{"compound": "SrNi2Cu3", "space_group": "P6/mmm", "method": "GGA-PBEsol", "remark": "without LO-TO splitting", "highest-frequency Γ mode without LO–TO splitting [cm^-1]": 273}
{"compound": "SrYInSnO6", "space_group": "R3", "method": "MACE-MPA-0 (machine-learned potential)", "C44 [GPa]": 45.15, "Poisson's ratio (Voigt–Reuss–Hill average)": 0.318, "longitudinal sound speed in the polycrystalline material [km/s]": 5.811, "isotropic aggregate VS [km/s]": 3.003, "Debye temperature (elastic) [K]": 408.9}
{"compound": "RbCdP", "space_group": "P4/nmm", "method": "r²SCAN", "mh* (harmonic average over directions) [m0]": 0.527}
{"compound": "rocksalt ZrN", "space_group": "Fm-3m", "method": "GGA-PBEsol", "average DOS within approximately ±0.4 eV of the Fermi level [states/eV per atom]": 0.324}